First-principles data

Compound	Symmetry	Case	Theory	Result
orthorhombic Ru2Co3	Immm, no. 71	-	r2SCAN	total magnetic moment per atom 1.3 μ_B/atom
cubic Y3AlN	Pm-3m, no. 221	Sn atom occupying an Al lattice site, 1/8 substitution	HSE06	near-Fermi-level density of states (DOS, window half-width ≈ 0.4 eV) 0.370 states/eV per atom
orthorhombic Ta3Mo	Imma, no. 74	(001)-oriented surface, thickness t = 9.2 Å	BEEF-vdW	E_vac − EF 5.0 eV
monoclinic CuIn2Se3Cl	Cm, no. 8	(010)-oriented surface, thickness t = 4.1 Å	HSE06	calculated smallest direct gap 1.772 eV
Ca2MgPt2	-	(100)-oriented slab, about 9 Å thick, with cadmium in place of the outermost calcium	PBEsol	mean nearest-neighbor separation 2.684 angstrom; distance between the outermost atomic planes 6.559 angstrom; first-neighbor distance from a substitutional site to the film's host atoms 2.792 angstrom
monoclinic TiAu4	C2/m, no. 12	Ni atom occupying an Au lattice site, 1/24 substitution	HSE06	substitution energy -0.2 eV
MgTaRuIr	F-43m	-	PET-OMAD-S (machine-learned potential)	lowest zone-center optical phonon frequency (negative if imaginary) 155.6 1/cm
orthorhombic Co2NiPd2Si10	Immm, no. 71	-	PET-OMat-S (machine-learned potential)	GH 32.50 GPa; E_VRH 90.64 GPa; highest Γ-point phonon frequency of the simulation cell 374.7 1/cm; mixing enthalpy with respect to Immm Co2Ni3Si10 and Immm Co2Pd3Si10 0.636 meV/atom; isotropic Poisson ratio (VRH) 0.394; polycrystalline P-wave velocity 5.954 km s⁻¹